- SiO2 on Si0.75Ge0.25(001) strained to Si, Si dangling bond (backed by two Si and one Ge, a centre of the Pb family) near the interface, 0.9 Å into the Si0.75Ge0.25 from interface 1, total charge 0, reaction: Si-H → bare Si + H in a nearby bond: r2SCAN (remark: one path at one site in one model; more than one step, with one saddle converged; the products have a lower arrangement; the same calculation in HSE06 missed its lab check) backward barrier 0.55 eV
- α-cristobalite SiO2(101) with single silanols (one OH per surface Si) at 4.9 per nm², reaction O-SiMe3* + O → O-SiMe2(CH2)* + OH (hydrogen abstraction by a radical; following O-H* + SiMe3(NMe2) → O-SiMe3* + HNMe2; the grafted Si is bonded to one O of the surface), 1.63 nm² cell: rev-vdW-DF2//r²SCAN+rVV10 (remark: not checked against measurements; its electronic state is in doubt) E_b,rev referenced to the adsorbed products 0.19 eV, overall reaction barrier, maximum energy rise from any state to a subsequent state, including product desorption 0.18 eV
- O-vacancy defect near the interface of an amorphous SiO2 film on amorphous InGaZnO4 (model #2), 1.2 Å into the amorphous InGaZnO4 from interface 1, total charge +2, reaction: H in the O vacancy + H on a nearby anion → the vacancy + H2: HISS (remark: one path at one site in one model; not checked against measurements) backward barrier 0.19 eV
- O-vacancy defect near the interface of an amorphous HfO2 film on amorphous In2O3, 2.0 Å into the amorphous HfO2 from interface 1, total charge 0, reaction: the O vacancy + H2 → 2 H on its cations: r²SCAN+rVV10 (remark: one path at one site in one model; the H2 is bound to the site; a lower spin state wasn't relaxed; not checked against measurements) backward barrier 1.11 eV
- chlorinated rutile TiO2(110), with 2.6 terminal Cl and 2.6 bridging Cl per nm², etch step *TiCl + HCl(g) → *TiCl-Cl + H (on 1 O) (HCl splitting its H-Cl bond), 1.15 nm² cell: ωB97M-V//r²SCAN+rVV10 (remark: not checked against measurements; a higher saddle may lie on the way; includes the strain of a crowded layer; other bonds change too; sensitive to the slab's thickness; the product isn't quite the equation's; the saddle covers only a later part of the step; the saddle covers only part of the step) barrier height for the reverse reaction 0.54 eV
- regular network Al-O bond near the interface of a-InGaZn4O7 with an a-Al2O3 overlayer, 2.9 Å into the amorphous Al2O3 from interface 1, total charge 0, reaction: Al-O + H2 → Al-H + H-O: RPBE (remark: one path at one site in one model; not checked against measurements) backward barrier 0.15 eV
- Si4O5N2 on Si(001), Si dangling bond (backed by three Si, a model of the Pb1 centre) near the interface, 1.0 Å into the Si from interface 2, total charge 0, reaction: Si• + H2O → Si-OH + H: r2SCAN (remark: one path at one site in one model; the bonds that change differ from those named; the released atom ends up bonded, not free; not checked against measurements) backward barrier 0.53 eV
- dangling bond on an N atom bonded to three Ga, near the SiO2–GaN(1-100) interface, 0.8 Å into the GaN from interface 1, total charge 0, reaction: N• + H2 → N-H + H: RPBE (remark: one path at one site in one model; the products have a lower arrangement; not checked against measurements) backward barrier 0.37 eV, energy change of the reaction (products minus reactants) -0.35 eV
- an O vacancy near the interface of amorphous Al2O3 on amorphous SiO2, 2.6 Å into the amorphous Al2O3 from interface 1, total charge +1, reaction: H in the O vacancy → the vacancy + H on a nearby anion: HSE06 (remark: one path at one site in one model; the products have a lower arrangement; not checked against measurements) backward barrier 0.60 eV, energy change of the reaction (products minus reactants) 2.94 eV
- hydrogen-passivated Si0.5Ge0.5(100)-2×1 surface with a single H bonded to every dimer atom, etch step (*Si)GeH3 + *Si-H → *Si + *Si + GeH4(g) (GeH4 leaving, with a neighbour's H; once the site has reacted with 2 H2), at the Ge that starts bonded to H at 1.53, H at 1.53, H at 1.54 and Si at 2.39 Å, whose 2.39 Å bond breaks, 1.22 nm² cell: rev-vdW-DF2//r²SCAN+rVV10 (remark: r2SCAN+rVV10 missed its lab check on barriers; may include the relief of strain in an etched pit; one random arrangement of the alloy) reverse activation barrier with respect to the adsorbed final state 0.66 eV
- chlorinated (-111) facet of m-HfO2 carrying 9.2 Cl per square nanometre, ligand transfer Cl* + CH3COOH → CH3COO* + HCl, which hands CH3COO to a top Hf atom (originally bonded to 4 O and 3 Cl), 1.31 nm² cell: ωB97M-V//r²SCAN+rVV10 (remark: r2SCAN+rVV10 missed its lab check on barriers; a far lower form of the product probably exists; includes the strain of a crowded layer) reverse barrier height referenced to the adsorbed products 1.14 eV
- an N dangling bond (backed by three Ga) near the interface of Al2O3 on GaN(0001), 1.1 Å into the GaN from interface 2, the N face, (000-1), of GaN against Al2O3, total charge +1, reaction: among the atoms of N-H + H on an anion, a step that breaks N-H and O-H and forms N-H, Al-O and O-H: HISS (remark: one path at one site in one model; a more direct path may be much lower; not checked against measurements) backward barrier 1.91 eV
- Si(111), with one H on each top Si atom, etch step (*Si)GeCl3 + Cl(g) → *Si• + GeCl4(g) (Cl• breaking the last Ge-Si back bond, from the Ge side), 1.15 nm² cell: HSE06-D3(BJ)//r²SCAN+rVV10 (remark: this method missed its lab check on barriers; its electronic state is in doubt; semilocal DFT tends to lower or remove radicals' barriers; the saddle covers only a later part of the step; the saddle covers only part of the step) reverse barrier height referenced to the adsorbed products 0.72 eV
- O_3≡Si• defect near the interface of SiO2 on the polar faces of 4H-SiC, 4.6 Å into the amorphous SiO2 from interface 1, the Si face, (0001), of 4H-SiC against SiO2, total charge 0, reaction: Si-H + HCl → Si-Cl + H2: HSE06 (remark: one path at one site in one model; an end point may not be fully relaxed; the products have a lower arrangement; not checked against measurements) backward barrier 2.28 eV, energy change of the reaction (products minus reactants) -0.66 eV
- O vacancy in the near-interface region of amorphous Al2O3 on (001)-oriented bixbyite In2O3, 2.5 Å into the bixbyite In2O3 from interface 2, total charge +1, reaction: H in the O vacancy → the vacancy + H on a nearby anion: r2SCAN (remark: one path at one site in one model; the products have a lower arrangement; not checked against measurements) backward barrier 0.67 eV, energy change of the reaction (products minus reactants) 1.07 eV
- clean Ru(0001), reaction AlMe2* → AlMe* + Me* (further dissociation; following AlMe3 → AlMe2* + Me*; the grafted Al is bonded to three Ru of the surface), 1.01 nm² cell: r²SCAN+rVV10 (remark: not checked against measurements; a higher saddle may lie on the way; a ligand had already left the adsorbed group, unlike in the equation; other bonds change too; the starting fragment isn't quite the equation's; the surface rearranged as it relaxed) reverse activation barrier E_a(rev) 0.39 eV
- β-Si3N4(0001) with surface group densities of 6.0 nm⁻² for NH2 and 6.0 nm⁻² for NH, etch step (*N)SnF3 + HCl(g) → *NH + SnClF3(g) (HCl breaking the last Sn-N back bond; once the site has reacted with 2 HF; Sn in place of the reacting Si atom; the site also has a dative bond to *NH; the site also has a dative bond to *NH2), 1.50 nm² cell: HSE06-D3(BJ)//r²SCAN+rVV10 with a ωB97M-V cluster correction (remark: r2SCAN+rVV10 missed its lab check on barriers; a higher saddle may lie on the way; the saddle covers only a later part of the step; the saddle covers only part of the step) reverse activation barrier with respect to the adsorbed final state 1.51 eV
- GaN(0001), with three Cl for every four top Ga atoms, etch step *GaCl + HCl(g) → *GaCl-Cl + H (on 1 N) (HCl splitting its H-Cl bond), at a site where one N atom starts bonded to Ga at 1.93, Ga at 1.94, Ga at 1.95, Ga at 1.98 Å, 1.05 nm² cell: ωB97M-V//r²SCAN+rVV10 (remark: not checked against measurements; a higher saddle may lie on the way; a lower path may exist; the polar slab has an unscreened field; the saddle covers only a later part of the step; the saddle covers only part of the step) barrier height for the reverse reaction 1.13 eV
- amorphous Si2N2O terminated with 1.7 NH2, 3.4 OH and 3.4 NH groups per nm², etch step (*NH)2(*O)Si(OH) + HCl(g) → (*NH)(*O)SiCl(OH) + *NH2 (HCl breaking the Si-N back bond), at the Si that starts bonded to O at 1.62, O at 1.66, N at 1.70 and N at 1.73 Å, whose 1.73 Å bond breaks, 1.18 nm² cell: r²SCAN+rVV10 (remark: this method missed its lab check on barriers; a higher saddle may lie on the way; its edge-sharing tetrahedra may be unusually reactive; one patch of a glass that a learned potential made; one site of one small amorphous model; the saddle covers only a later part of the step; the saddle covers only part of the step; the surface is metastable, as it has a lower form) backward barrier 0.69 eV
- a regular Al-O bond near the interface of amorphous Al2O3 on β-Ga2O3(-201), 1.7 Å into the amorphous Al2O3 from interface 1, total charge 0, reaction: among the atoms of Al-O + H2, a step that breaks Al-O and forms Al-H: HSE06 (remark: one path at one site in one model; a more direct path may be much lower; an end point may not be fully relaxed; not checked against measurements) backward barrier 0.42 eV
- Si dangling bond back-bonded to two Si and one O near the HfSiO4/Si(001) interface, 0.6 Å into the Si from interface 2, the lower (001) face of Si against HfSiO4, total charge 0, reaction: Si• + H2O → Si-OH + H: r2SCAN (remark: one path at one site in one model; the bonds that change differ from those named; the released atom ends up bonded, not free; the products have a lower arrangement; not checked against measurements) backward barrier 0.72 eV
- hydroxylated α-Al2O3 substrate, (0001) face, bridging OH site density 15.3 nm⁻², reaction O-H* + BCl3 → O-BCl2* + HCl (first ligand exchange), 1.37 nm² cell: r²SCAN+rVV10 (remark: this method missed its lab check on barriers; other bonds change too) E_b,rev referenced to the adsorbed products 0.26 eV, overall reaction barrier, maximum energy rise from any state to a subsequent state, including product desorption 0.77 eV
- Si• with Ge, O and Si back bonds near the interface of HfO2/SiO2 on Si0.75Ge0.25(001) coherently strained to Si, 0.6 Å into the Si0.75Ge0.25 from interface 1, the upper (001) face of Si0.75Ge0.25 against SiO2, total charge -1, reaction: Si-H → H in one of that atom's back bonds: HISS (remark: one path at one site in one model; the end is hardly a minimum; a carrier stays in the bands, so the reacting atoms have another charge; the same calculation in HSE06 missed its lab check) backward barrier 0.06 eV, energy change of the reaction (products minus reactants) 2.38 eV
- O-vacancy defect near the interface of an amorphous ZrO2 film on amorphous SiO2, 0.3 Å into the amorphous ZrO2 from interface 1, total charge 0, reaction: the O vacancy + H2 → 2 H on its cations: r²SCAN+rVV10 (remark: one path at one site in one model; the H2 is bound to the site; may include a change elsewhere in the stack; not checked against measurements) backward barrier 1.29 eV
- W(110) bearing 0.9 terrace F per nm², etch step *W + *F → WF(g) (the W is an adatom, and takes F from the terrace), 1.13 nm² cell: RPBE//r²SCAN+rVV10 (remark: not checked against measurements; a higher saddle may lie on the way; a structure isn't fully relaxed; the saddle may be that of another motion) reverse barrier height referenced to the adsorbed products 0.23 eV
- AlN(0001), with three F for every four top Al atoms, etch step *AlF + HF(g) → *AlF-F + H (on 1 N) (HF splitting its H-F bond), at a site with one N that starts bonded to Al at 1.91, Al at 1.91, Al at 1.91 and Al at 1.91 Å, 1.00 nm² cell: HSE06-D3(BJ)//r²SCAN+rVV10 (remark: not checked against measurements; a higher saddle may lie on the way; the polar slab has an unscreened field; the saddle covers only a later part of the step; the saddle covers only part of the step) backward barrier 0.81 eV
- O-vacancy defect near the interface of an amorphous HfO2 film on amorphous In3GaZn2O8, 2.9 Å into the amorphous In3GaZn2O8 from interface 1, total charge +1, reaction: H in the O vacancy → the vacancy + H on a nearby anion: r2SCAN (remark: one path at one site in one model; the products have a lower arrangement; not checked against measurements) backward barrier 0.76 eV, energy change of the reaction (products minus reactants) 0.42 eV
- N dangling bond (backed by three Si) near the interface of Si3N4 on Si(111), 5.2 Å into the amorphous Si3N4 from interface 1, total charge 0, reaction: N• + H2 → N-H + H: HISS (remark: one path at one site in one model; not checked against measurements) backward barrier 0.52 eV
- O-vacancy defect near the interface of an amorphous ZrO2 film on amorphous Al2O3, 0.1 Å into the amorphous Al2O3 from interface 1, total charge 0, reaction: the O vacancy + H2 → 2 H on its cations: RPBE (remark: one path at one site in one model; the H2 is bound to the site; a doubtful saddle; no saddle lies above both ends; not checked against measurements) backward barrier 1.09 eV
- N_2O≡Si dangling bond near the Si(001)/Si2N2O interface, 3.4 Å into the amorphous Si2N2O from interface 2, total charge 0, reaction: Si-F + H2O → Si-OH + HF: HISS (remark: one path at one site in one model; the end differs between HSE06 and r2SCAN; not checked against measurements) backward barrier 1.41 eV, energy change of the reaction (products minus reactants) 0.22 eV
- O-vacancy defect near the interface of an amorphous HfO2 film on amorphous InGaZnO4, 1.5 Å into the amorphous HfO2 from interface 2, total charge 0, reaction: the O vacancy + H2 → 2 H on its cations: r2SCAN (remark: one path at one site in one model; not checked against measurements) backward barrier 1.03 eV
- near-interface Ga dangling bond with three N back-bonds at SiO2 on both polar faces of Al0.25Ga0.75N, 0.6 Å into the Al0.25Ga0.75N from interface 1, the metal face, (0001), of Al0.25Ga0.75N against SiO2, total charge +1, reaction: Ga-H + H on an anion → bare Ga + H2: HISS (remark: one path at one site in one model; not checked against measurements) backward barrier 0.24 eV